InGaZnO4 (space group P2/m, #10), Hg_Ga center, Ga and Zn ordered in rows, charge 0, spin 1/2, about Cs symmetry, nucleus: Zn with 5 O at 1.98 to 2.18 Å, 2.07 Å from the atom with the most spin, mean of 2 alike; r2SCAN on HSE06 geometries (remark: the isotropic part lacks core polarization); isotropic hyperfine coupling constant of ⁶⁷Zn: -8.10 MHz; ⁶⁷Zn dipolar hyperfine coupling T (A∥ = a_iso + 2T): 0.82 MHz
wurtzite AlN with 8.33% Sr and 8.33% Zr on the cation sublattice, fully relaxed Al40Sr4Zr4N48 supercell, one special quasi-random structure; r2SCAN+rVV10; average Born effective charge of N perpendicular to the c axis: -2.67 e; average Born effective charge of N along the c axis: -2.83 e